Computed values

Ca$_3$LaMn$_2$Ir$_2$O$_{12}$ in P1
functional: r2SCAN+U
electric field gradient (EFG) V$_{zz}$ at lanthanum nuclei: -10.3 ×10²¹ V/m²
La-site field-gradient asymmetry parameter: 0.71
La quadrupolar coupling magnitude: 51.4 MHz
La NQR frequency ν$_{NQR}$ (highest line): 10.4 MHz

Mn$_3$CoRh$_{12}$ in P4/mmm
functional: r²SCAN
electric field gradient (EFG) V$_{zz}$ at cobalt nuclei: 3.30 ×10²¹ V/m²
Co-site field-gradient asymmetry parameter: 0.00
Co quadrupolar coupling magnitude: 33.5 MHz
Co NQR frequency ν$_{NQR}$ (highest line): 7.18 MHz

MgAu8Ge2 in C2/m
functional: r²SCAN
electric field gradient (EFG) V$_{zz}$ at magnesium nuclei: -0.25 ×10²¹ V/m²
Mg-site field-gradient asymmetry parameter: 0.66
Mg quadrupolar coupling magnitude: 1.19 MHz
Mg NQR frequency ν$_{NQR}$ (highest line): 0.334 MHz
electric field gradient (EFG) V$_{zz}$ at germanium nuclei: 5.33 ×10²¹ V/m²
Ge-site field-gradient asymmetry parameter: 0.01

CaIr2B2 in Fddd
functional: r²SCAN
electric field gradient (EFG) V$_{zz}$ at calcium nuclei: 2.90 ×10²¹ V/m²
Ca-site field-gradient asymmetry parameter: 0.18
Ca quadrupolar coupling magnitude: 2.86 MHz
Ca NQR frequency ν$_{NQR}$ (highest line): 0.612 MHz
electric field gradient (EFG) V$_{zz}$ at boron nuclei: -1.35 ×10²¹ V/m²
B-site field-gradient asymmetry parameter: 0.96

Mn2RuSe4 in C2/m
functional: r²SCAN
electric field gradient (EFG) V$_{zz}$ at manganese nuclei: -0.97 ×10²¹ V/m²
Mn-site field-gradient asymmetry parameter: 0.05
Mn quadrupolar coupling magnitude: 7.75 MHz
Mn NQR frequency ν$_{NQR}$ (highest line): 2.32 MHz
electric field gradient (EFG) V$_{zz}$ at ruthenium nuclei: -3.48 ×10²¹ V/m²
Ru-site field-gradient asymmetry parameter: 0.14

Hf$_2$Be$_{17}$ in R$\bar{3}$m
functional: r²SCAN
electric field gradient (EFG) V$_{zz}$ at hafnium nuclei: -2.70 ×10²¹ V/m²
Hf-site field-gradient asymmetry parameter: 0.00
Hf quadrupolar coupling magnitude: 220 MHz
Hf NQR frequency ν$_{NQR}$ (highest line): 47.2 MHz

C6H4KNO3 in P21/c
functional: r2SCAN+rVV10
electric field gradient (EFG) V$_{zz}$ at potassium nuclei: 1.52 ×10²¹ V/m²
K-site field-gradient asymmetry parameter: 0.76
K quadrupolar coupling magnitude: 2.22 MHz
K NQR frequency ν$_{NQR}$ (highest line): 1.21 MHz
electric field gradient (EFG) V$_{zz}$ at nitrogen nuclei: -2.23 ×10²¹ V/m²
N-site field-gradient asymmetry parameter: 0.97

SmMoO4Cl in C2/m
functional: r²SCAN
electric field gradient (EFG) V$_{zz}$ at molybdenum nuclei: 7.83 ×10²¹ V/m²
Mo-site field-gradient asymmetry parameter: 0.16
Mo quadrupolar coupling magnitude: 4.17 MHz
Mo NQR frequency ν$_{NQR}$ (highest line): 1.24 MHz
electric field gradient (EFG) V$_{zz}$ at chlorine nuclei: 3.48 ×10²¹ V/m²
Cl-site field-gradient asymmetry parameter: 0.43

Y$_2$Cu$_3$Al in P6$_3$/mmc
functional: r²SCAN
electric field gradient (EFG) V$_{zz}$ at yttrium nuclei: 0.34 ×10²¹ V/m²
Y-site field-gradient asymmetry parameter: 0.00
electric field gradient (EFG) V$_{zz}$ at copper nuclei: -0.87 ×10²¹ V/m²
Cu-site field-gradient asymmetry parameter: 0.43
Cu quadrupolar coupling magnitude: 4.63 MHz
Cu NQR frequency ν$_{NQR}$ (highest line): 2.38 MHz

Sc$_4$In$_3$ in R$\bar{3}$
functional: r²SCAN
electric field gradient (EFG) V$_{zz}$ at indium nuclei: -4.91 ×10²¹ V/m²
In-site field-gradient asymmetry parameter: 0.97
In quadrupolar coupling magnitude: 91.7 MHz
In NQR frequency ν$_{NQR}$ (highest line): 14.1 MHz

Rb$_4$MnBr$_6$ in R$\bar{3}$c
functional: r2SCAN+U+rVV10
electric field gradient (EFG) V$_{zz}$ at manganese nuclei: -0.038 ×10²¹ V/m²
Mn-site field-gradient asymmetry parameter: 0.00
Mn quadrupolar coupling magnitude: 0.302 MHz
Mn NQR frequency ν$_{NQR}$ (highest line): 0.091 MHz
electric field gradient (EFG) V$_{zz}$ at bromine nuclei: 11.3 ×10²¹ V/m²
Br-site field-gradient asymmetry parameter: 0.22

TaZn$_2$ in Fd$\bar{3}$m
functional: r²SCAN
electric field gradient (EFG) V$_{zz}$ at tantalum nuclei: 0.00 ×10²¹ V/m²
electric field gradient (EFG) V$_{zz}$ at zinc nuclei: 4.80 ×10²¹ V/m²
Zn-site field-gradient asymmetry parameter: 0.00
Zn quadrupolar coupling magnitude: 14.2 MHz
Zn NQR frequency ν$_{NQR}$ (highest line): 4.25 MHz

Gd$_3$ScO$_6$ in R$\bar{3}$
functional: r²SCAN
electric field gradient (EFG) V$_{zz}$ at gadolinium nuclei: -14.4 ×10²¹ V/m²
Gd-site field-gradient asymmetry parameter: 0.27
Gd quadrupolar coupling magnitude: 442 MHz
Gd NQR frequency ν$_{NQR}$ (highest line): 224 MHz

K2Cu2NpTe4 in C2/m
functional: r2SCAN+rVV10
electric field gradient (EFG) V$_{zz}$ at potassium nuclei: -0.58 ×10²¹ V/m²
K-site field-gradient asymmetry parameter: 0.12
K quadrupolar coupling magnitude: 0.851 MHz
K NQR frequency ν$_{NQR}$ (highest line): 0.426 MHz
electric field gradient (EFG) V$_{zz}$ at copper nuclei: -1.17 ×10²¹ V/m²
Cu-site field-gradient asymmetry parameter: 0.78

Y$_2$MgTe$_4$ in C2/m
functional: r2SCAN+rVV10
electric field gradient (EFG) V$_{zz}$ at yttrium nuclei: -0.90 ×10²¹ V/m²
Y-site field-gradient asymmetry parameter: 0.56
electric field gradient (EFG) V$_{zz}$ at magnesium nuclei: -0.63 ×10²¹ V/m²
Mg-site field-gradient asymmetry parameter: 0.41
Mg quadrupolar coupling magnitude: 3.01 MHz
Mg NQR frequency ν$_{NQR}$ (highest line): 0.875 MHz

Ba$_5$Ga$_2$Al$_3$Sn in P$\bar{6}$m2
functional: r²SCAN
electric field gradient (EFG) V$_{zz}$ at gallium nuclei: -2.39 ×10²¹ V/m²
Ga-site field-gradient asymmetry parameter: 0.00
Ga quadrupolar coupling magnitude: 9.88 MHz
Ga NQR frequency ν$_{NQR}$ (highest line): 4.94 MHz
electric field gradient (EFG) V$_{zz}$ at aluminum nuclei: -1.10 ×10²¹ V/m²
Al-site field-gradient asymmetry parameter: 0.58

La$_8$CuGa$_2$ in C2/m
functional: r²SCAN
electric field gradient (EFG) V$_{zz}$ at copper nuclei: -1.48 ×10²¹ V/m²
Cu-site field-gradient asymmetry parameter: 0.71
Cu quadrupolar coupling magnitude: 7.88 MHz
Cu NQR frequency ν$_{NQR}$ (highest line): 4.26 MHz
electric field gradient (EFG) V$_{zz}$ at gallium nuclei: -2.61 ×10²¹ V/m²
Ga-site field-gradient asymmetry parameter: 0.74

SrAuIn4 in Cmcm
functional: r²SCAN
electric field gradient (EFG) V$_{zz}$ at strontium nuclei: 3.72 ×10²¹ V/m²
Sr-site field-gradient asymmetry parameter: 0.14
Sr quadrupolar coupling magnitude: 27.4 MHz
Sr NQR frequency ν$_{NQR}$ (highest line): 4.57 MHz

WRhPt$_2$ in I$\bar{4}$m2
functional: r²SCAN
electric field gradient (EFG) V$_{zz}$ at tungsten nuclei: 1.95 ×10²¹ V/m²
W-site field-gradient asymmetry parameter: 0.00
electric field gradient (EFG) V$_{zz}$ at rhodium nuclei: -1.55 ×10²¹ V/m²
Rh-site field-gradient asymmetry parameter: 0.00

SrHg2F8 in I422
functional: r²SCAN
electric field gradient (EFG) V$_{zz}$ at strontium nuclei: -2.51 ×10²¹ V/m²
Sr-site field-gradient asymmetry parameter: 0.00
Sr quadrupolar coupling magnitude: 18.5 MHz
Sr NQR frequency ν$_{NQR}$ (highest line): 3.08 MHz
electric field gradient (EFG) V$_{zz}$ at fluorine nuclei: 18.1 ×10²¹ V/m²
F-site field-gradient asymmetry parameter: 0.12

RbCdInF6 in Imma
functional: r²SCAN
electric field gradient (EFG) V$_{zz}$ at rubidium nuclei: -2.20 ×10²¹ V/m²
Rb-site field-gradient asymmetry parameter: 0.22
Rb quadrupolar coupling magnitude: 7.09 MHz
Rb NQR frequency ν$_{NQR}$ (highest line): 3.57 MHz
electric field gradient (EFG) V$_{zz}$ at cadmium nuclei: -7.94 ×10²¹ V/m²
Cd-site field-gradient asymmetry parameter: 0.82

Sc$_2$RuGe$_2$ in P4/mbm
functional: r²SCAN
electric field gradient (EFG) V$_{zz}$ at scandium nuclei: 0.95 ×10²¹ V/m²
Sc-site field-gradient asymmetry parameter: 0.53
Sc quadrupolar coupling magnitude: 5.08 MHz
Sc NQR frequency ν$_{NQR}$ (highest line): 1.06 MHz
electric field gradient (EFG) V$_{zz}$ at ruthenium nuclei: 4.45 ×10²¹ V/m²
Ru-site field-gradient asymmetry parameter: 0.00

Ba$_2$AgSi$_3$ in Fddd
functional: r²SCAN
electric field gradient (EFG) V$_{zz}$ at silver nuclei: 19.4 ×10²¹ V/m²
Ag-site field-gradient asymmetry parameter: 0.03

LaMg$_3$Ag$_2$ in C2/m
functional: r²SCAN
electric field gradient (EFG) V$_{zz}$ at lanthanum nuclei: 3.30 ×10²¹ V/m²
La-site field-gradient asymmetry parameter: 0.03
La quadrupolar coupling magnitude: 16.4 MHz
La NQR frequency ν$_{NQR}$ (highest line): 3.52 MHz